First-principles data

Crystal & Space group & Case & Method & Remark & Result \\
\hline
ordered Rb0.2K0.8F & - & slab model of the (110) surface, around 11 Å thick, {321} surface in the parent cubic setting & HISS & - & theoretical band gap 6.9 eV \\
K5AuI4 & I4/mmm & - & LDA & - & direction-averaged hole mass m_h (harmonic mean) 8.751 m₀ \\
Ni2LiIO6 & R3, no. 146 & I_Li[0], 40-atom host supercell & LDA+U & - & highest spin moment of any atom 1.721 Bohr magnetons \\
Ti10B5CSi4 & Pm, no. 6 & - & r²SCAN+D3(BJ)-ATM & - & D(E) averaged from about 0.4 eV below to about 0.4 eV above E_F 0.437 states/eV per atom \\
YAg7Al5 & C2 & Ga substituting for Al (next to 6 Ag and 4 Al), 1 in 10 & r2SCAN & - & lattice parameter along the a axis 10.66 Å; b lattice parameter 9.150 Å; c-axis lattice parameter 5.359 Å; ⟨d⟩ from the doped site to its 10 NNs 2.816 Å; relative change in volume per atom 0.020 % \\
AlGaPt2Sr & I-4m2, no. 119 & - & WC & doubtful: it includes the strain energy of another functional's geometry & formation energy per atom -0.9 eV atom⁻¹ \\
Al8IrCu7O16 & C2/m, no. 12 & middle dopant–dopant configuration & r2SCAN & doubtful & total spin magnetic moment of the cell 4 Bohr magnetons; highest spin moment of any atom 0.856 Bohr magnetons \\
Ti3IrO & Cmcm & (110) surface, 11.4 Å film & r²SCAN+rVV10 & doubtful: it includes the strain energy of another functional's geometry & surface energy σ 2.5 J/m^2 \\
Sc4PdIn3 & P4/mmm & (110) surface, 7.0 Å film & r²SCAN+D3(BJ) & - & work function Φ 3.9 eV \\
KGeF2Cl & P2_1/m, no. 11 & - & DSH & - & theoretical band gap 5.7 eV \\
Zr3PbBa2O9 & C2, no. 5 & - & r2SCAN & - & effective mass of electrons 0.66 m₀ \\
FeNb2B2 & P4/mbm, no. 127 & Pt_Fe, 1-in-6 replacement & PBEsol & - & substitution energy E_sub 0.1 eV \\
L12 SnPt3 & - & Be_Pt, 4.17% Be doping & HSE06 & - & D(E) averaged from about 0.4 eV below to about 0.4 eV above E_F 0.212 states/eV per atom \\
AgMgSr2 & P4/mmm, no. 123 & - & r2SCAN & - & lattice parameter along the a axis 3.978 Å; c-axis lattice parameter 8.351 Å \\
NiMoTiHf(110) slab & P4mm, no. 99 & 6.7-Å-thick slab & PBEsol & - & work function Φ 4.3 eV \\
Co4HfGe6(100) slab & I-42m, no. 121 & 9.2-Å-thick slab & r2SCAN & - & average nearest-neighbour interatomic distance 2.331 Å; extent of the slab's atomic coordinates along the surface normal 8.189 Å; shortest interatomic distance 2.233 Å \\